Computed values

Q: What does r2SCAN give for Al4 N5 Y1 (space group Pmn21)?
A: The formation energy is -1.59 eV per atom.

Task: estimate the PBEsol result for Cu3 Sn1 (space group Pmma).
Answer: formation energy 0.07 eV per atom
Measurements on Cu3 Sn1 (ε) find a formation enthalpy of -31 kJ/mol (298 K).

Task: estimate the r2SCAN result for Au1 F7 Sn1 Sr1 (space group P-1).
Answer: formation energy -2.74 eV per atom

Q: What does r2SCAN give for calcium ferrite-type CaAl2O4 (space group Pnma)?
A: The formation energy is -3.29 eV per atom.
In the lab, CaAl2O4 (P21/c) shows a formation enthalpy of -2326.3 kJ/mol (298.15 K).

Q: What does r2SCAN give for Mn2 Na3 P3 (space group P-1)?
A: The formation energy is -0.65 eV per atom.

Task: estimate the r²SCAN+rVV10 result for Ni2HfZrS6 (space group P3m1).
Answer: formation energy -1.22 eV per atom

Q: What does r²SCAN+rVV10 give for Bi5 Sc1 Sn3 (space group P4/nmm)?
A: The formation energy is -0.12 eV per atom.

Task: estimate the r²SCAN+rVV10 result for Co1 H1 O2 (space group Pbcn).
Answer: formation energy -1.28 eV per atom

Task: estimate the HSE06 result for Ni1 O6 Ru1 Ta1 (space group Cmmm).
Answer: formation energy -1.83 eV per atom

Q: What does r²SCAN+rVV10 give for BeGeW2Te6 (space group Cmmm)?
A: The formation energy is 0.08 eV per atom.

Task: estimate the r2SCAN result for Be3 V1 (space group Pm-3m).
Answer: formation energy -0.13 eV per atom

Task: estimate the r2SCAN result for Rh1 Si1 Y1 Zn1 (space group P212121).
Answer: formation energy -0.77 eV per atom

Task: estimate the r²SCAN+rVV10 result for As1 Sn1 Te1 (space group P-3m1).
Answer: formation energy -0.14 eV per atom

Q: What does r2SCAN give for Ti2Mo3Al5 (space group Cm)?
A: The formation energy is -0.34 eV per atom.

Q: What does r2SCAN give for Cu5 Zr3 (space group P21)?
A: The formation energy is -0.13 eV per atom.

Q: What does r²SCAN+rVV10 give for Ni3 P3 V1 (space group P21/m)?
A: The formation energy is -0.53 eV per atom.